{"compound": "Ni4PdTi", "space_group": "F-43m", "system": "neutral interstitial C, periodic cell with 24 atoms", "method": "hybrid DFT (HSE06)", "density of states within about 0.4 eV of the Fermi level [states/eV per atom]": 0.523}
{"compound": "Hf3BSe3", "space_group": "P21/m", "system": "neutral B on the Se site (5-fold site), periodic cell with 28 atoms", "method": "DFT (r2SCAN)", "remark": "doubtful: the average over energy may be far from the value at the Fermi level itself, and can even change the other way", "density of states within about 0.4 eV of the Fermi level [states/eV per atom]": 0.234}
{"compound": "NiAs-type SnPt", "space_group": "P63/mmc", "system": "Sn-site Cr, 1/16 substitution", "method": "DFT (r2SCAN)", "density of states within about 0.4 eV of the Fermi level [states/eV per atom]": 0.375, "spin polarisation near the Fermi level [%]": 7.31, "net spin moment of the cell [μB]": 4.111, "largest spin moment on one atom [μB]": 3.807}
{"compound": "K2NbCl6", "space_group": "P4/mnc", "system": "neutral Cl vacancy (1-fold site), 36-atom cell", "method": "DFT (r2SCAN)", "density of states within about 0.4 eV of the Fermi level [states/eV per atom]": 0.807}
{"compound": "Zn3PbSe4", "space_group": "Pm-3m", "method": "EV93", "density of states within about 0.4 eV of the Fermi level [states/eV per atom]": 0.164}
{"compound": "ordered Ta0.5Nb0.5W3", "space_group": "P4/mmm", "system": "neutral vacancy on the W sublattice (site 1 of 3), periodic cell with 32 atoms", "method": "hybrid DFT (HSE06)", "density of states within about 0.4 eV of the Fermi level [states/eV per atom]": 0.469}
{"compound": "GaZr4C3", "space_group": "P63/mmc", "system": "neutral vacancy on the Zr sublattice (3-fold site), periodic cell with 48 atoms", "method": "hybrid DFT (HSE06)", "density of states within about 0.4 eV of the Fermi level [states/eV per atom]": 0.199}
{"compound": "TaS2 (tantalum disulfide)", "system": "S-site N in a sheet, N doping level: 12.5%", "method": "DFT (r2SCAN)", "density of states within about 0.4 eV of the Fermi level [states/eV per atom]": 0.375}
{"compound": "Sc2VO5", "space_group": "I-4", "system": "Nb substituting for V (4-fold site), 1 in 5", "method": "DFT-PBEsol", "density of states within about 0.4 eV of the Fermi level [states/eV per atom]": 0.242, "spin polarisation near the Fermi level [%]": 98.34, "net spin moment of the cell [μB]": 5, "largest spin moment on one atom [μB]": 0.962}
{"compound": "TiPt4Se8Te2", "space_group": "P3m1", "system": "neutral Ti-on-Pt antisite (site 4 of 4), 45-atom cell", "method": "r²SCAN+D3(BJ)", "density of states within about 0.4 eV of the Fermi level [states/eV per atom]": 0.402, "spin polarisation near the Fermi level [%]": 8.39, "net spin moment of the cell [μB]": 0.325, "largest spin moment on one atom [μB]": 0.122}
{"compound": "Nb6WC2N5", "space_group": "P1", "system": "neutral N vacancy (site 3 of 5), 28-atom cell", "method": "DFT (r2SCAN)", "density of states within about 0.4 eV of the Fermi level [states/eV per atom]": 0.262}
{"compound": "Al2NiRhLa", "space_group": "Cmme", "system": "Rh-site Ir, 1/6 substitution", "method": "DFT-PBEsol", "density of states within about 0.4 eV of the Fermi level [states/eV per atom]": 0.653}